Computed values

With r²SCAN, we obtain for the Y-Sc-Pt compound Y₂Sc₃Pt₄ (P2₁/c) a Fermi-level density of states g(E_F) in the presence of SOC of 0.60 per eV per atom and an atomisation energy per atom including spin-orbit effects of 5.78 eV atom⁻¹.